Calculated properties

corundum (Al$_2$O$_3$), molybdenum replacing aluminum (Mo$_{\mathrm{Al}}$), spin magnetic moments of 0 and 1 μB in charge states +3 and +2, respectively / DD-r2SCAN (remark: such values missed their lab check) / vertical emission energy for recombination of a conduction band electron with the defect in charge state +3 6.69 eV / vertical excitation energy from the defect level to the CBM, initial charge state +2 9.30 eV / vertical transition energy for radiative hole capture, initial charge state +2 0.85 eV / vertical absorption energy for exciting a valence band electron to the defect at charge +3 3.46 eV
ZrSSe (S-Zr-Se from the bottom) on ZrS$_2$ bilayer with the ZrS$_2$ layer on AbC and the ZrSSe layer on BcA sites, site letters run upward, cations lowercase and anions uppercase, layers constrained to equal in-plane lattice constants / HSE06 on r2SCAN+rVV10 geometries (remark: not checked against measurements) / calculated energy gap 1.19 eV
subsurface interstitial B under the Al-terminated γ-TiAl(110) surface, indices of the four-atom cell, 1.5 B atoms/nm², most stable site up to 2.15 Å deep / BEEF-vdW on rescaled rev-vdW-DF2 geometries (remark: the same calculation in rev-vdW-DF2 missed its lab check on pure metals) / absorption energy of B relative to BH$_3$(g) − 3/2 H$_2$(g) (negative = exothermic) -0.82 eV / ΔE relative to on-surface B -0.62 eV
OH adsorbed on Si(111), with one OH on each top Si atom, molecular adsorption, coverage 0.87 nm⁻² / HSE06-D3//r2SCAN+rVV10 (remark: not checked against measurements; an idealized termination; a bond of the surface opens) / binding energy to the surface (negative if bound) -2.58 eV